DFT results

Q: What does r2SCAN+rVV10 give for In$_{2}$P$_{2}$Sr (space group P6$_{3}$/mmc, No. 194)?
A: The density is 4.83 g/cm³, the energy above competing phases is -72 meV/atom and the cohesive energy is 3.65 eV/atom.

Q: What does r2SCAN+DMFT at 600 K with a fixed double counting give for Fe$_{5}$Ga$_{2}$Si (space group C2/m, No. 12) (double counting: fixed, bands: r2scan, kelvin: 600)?
A: The resistivity's change with a tenth of the assumed scattering rate is 7 % and the paramagnet's electronic thermal conductivity at 600 K by DMFT is 11.6 W/(m K).

Task: estimate the r²SCAN result for ordered Zr$_{0.5}$Ti$_{0.5}$Zn (space group Fm-3m, No. 225).
Answer: largest atomic moment 0.53 μB, magnetisation 0.00 T, size of the spin polarisation at Fermi level 0.00 % and lead of parallel spins over the best other order -4 meV per magnetic atom

Task: estimate the anisotropic Eliashberg theory in r2SCAN result for CNb$_{2}$S MAX phase (space group P6$_{3}$/mmc, No. 194).
Answer: superconducting temperature by anisotropic Eliashberg theory in r2SCAN, with any correction for spin-orbit coupling 11.7 K

Task: estimate the r²SCAN result for a (11-2) slab of Ac$_{5}$O$_{12}$Pd$_{2}$ (space group C2/m, No. 12).
Answer: work function 4.94 eV

Task: estimate the r²SCAN result for HfO$_{6}$SbSc (space group P312, No. 149) (temperature: 300, grain: 20).
Answer: lattice thermal conductivity along c at 300 K by the Boltzmann equation in r2SCAN 6.55 W/(m K)

Task: estimate the r2SCAN with the gap of HSE06, with independent particles result for rhombohedral Al4C3 (space group R-3m).
Answer: film's extinction coefficient k at 248 nm 0.71 and film's refractive index n at 248 nm 3.81

Task: estimate the r2SCAN+rVV10 result for Pt6Cu5Sn (space group Immm).
Answer: net magnetic moment 0.00 μB per atom